Computed values

We ran r2SCAN+rVV10 on a free-standing (011) film of 16 cation layers cut from polar orthorhombic (Pca21) ZrO2 (polar axis c, bare, faces named by its polarization as cut) (remark: not checked against measurements; the film left that phase as it relaxed, and what it became depends on the search) and found that its ECN of cation layer 13 from the P+ surface is 6.4, its ECN of cation layer 14 from the P+ surface is 6.2, its ECN of cation layer 15 from the P+ surface is 6.5 and its ECN of cation layer 16 from the P+ surface is 5.6.